Computed values

Formula  Space group  Method  Result
C6H2Ag2N2O4  P43  r²SCAN+SOC  spin splitting of the valence band 10 meV; VB spin-splitting coefficient α 0.10 eV Å; SOC-induced conduction-band spin splitting 0.00 meV
rhombohedral GdTlS$_2$  #166  r²SCAN+rVV10 shifted to the HSE06 gap  calculated E$_{onset}$ − E$_g$ 0.88 eV; direct-transition absorption onset at α = 10 × 10⁴ cm⁻¹ 3.53 eV; direct optical absorption coefficient α at λ = 589 nm 0.00 per μm; η$_{max}$ of an ideal 0.5 μm thick solar cell (direct transitions only) 3.1 %
Mg5Pd6In  Immm  DFT (r2SCAN)  interband part of Im ε(ω) at a photon energy of 3 eV 5.9; interband part of Im ε(ω) at a photon energy of 5 eV 4.6
rhombohedral AuBa$_2$O$_2$Br  #166  r²SCAN+rVV10  VB1–VB2 splitting 0.02 eV
triclinic Al$_2$LaB$_{28}$  #1  DFT (r2SCAN)  B/G 0.95; longitudinal wave speed c$_L$ 12.0 km s⁻¹; transverse sound velocity 7.95 km s⁻¹; average speed of sound 8.70 km s⁻¹; θ$_D$ 1286 K; glass limit of κ$_{lat}$ 3.8 W m-1 K-1
tetragonal V$_2$Ba$_2$OSe$_2$F$_2$  #139  r²SCAN shifted to the HSE06 gap  calculated E$_{onset}$ − E$_g$ 1.38 eV; direct-transition absorption onset at α = 10 × 10⁴ cm⁻¹ 3.42 eV; direct optical absorption coefficient α at λ = 589 nm 0.00 per μm; η$_{max}$ of an ideal 0.5 μm thick solar cell (direct transitions only) 2.8 %
orthorhombic MoDyB$_4$  #55  DFT (r2SCAN)  m*$_h$,∥c 0.23 mₑ; a-axis hole effective mass 0.60 mₑ; effective mass of holes in the b direction 2.1 mₑ
trigonal IrRu$_2$Sc$_3$  #164  DFT (r2SCAN)  mean Sc Bader volume 9.8 Å3; mean Ru Bader volume 21.9 Å3; mean Ir Bader volume 24.8 Å3